Calculated properties

We ran DFT-PBE on the (010) surface of Y2GaSn2As [Amm2] (4.4 Å film) and found that its surface energy per unit area is 0.6 J/m^2.
We ran DFT-PBEsol on nitrogen on the oxygen site (next to 2 Al and 2 Y) in AlYO$_3$ [R32] (4.17% N-doped) and found that its net spin magnetic moment per cell is 1 μ_B and its maximum local spin moment is 0.523 μ_B.
When CoMnLaGe [R3m] is calculated with DFT (LDA) (remark: doubtful), the ΔH$_{mix}$ relative to LaCo$_2$Ge (R-3m) and LaMn$_2$Ge (R-3m) is 32.43 meV per atom.
We ran DFT-PBEsol on a (110)-oriented surface of ZnFe$_2$LiAs$_2$ [Pmma] (d$_{slab}$ = 5.8 Å) (remark: doubtful) and found that its average DOS within approximately ±0.2 eV of the Fermi level is 0.943 states/eV per atom.